Calculated properties

| compound | case | functional | remark | onset of the O K-edge absorption (where the cross-section reaches 0.25 Mb) [eV] | centroid of the O K-edge absorption (over 528 to 548 eV) [eV] | peak energy of the O K-edge absorption (1st of 2 peaks) [eV] | peak energy of the O K-edge absorption (2nd of 2 peaks) [eV] |
|---|---|---|---|---|---|---|---|
| amorphous InGaZnO4 quenched at 270 K/ps | O atom (neighbours Zn at 1.92 Å (which has 4 O), Zn at 1.95 Å (4 O), Zn at 1.99 Å (4 O), Zn at 2.03 Å (4 O); 3.13 Å from the defect) at an O vacancy (charge +2; the missing O was bonded to 2 In and 2 Zn; nearest metals In at 2.2 Å, In at 2.4 Å, Zn at 2.7 Å, Zn at 2.9 Å and Zn at 3.1 Å), 1 eV broadening, energy scale calibrated to ZnO's measured peak | r²SCAN with a full core hole | such values missed their lab check; a learned potential made the glass | 532.57 | 538.59 | 534.9 | 541.0 |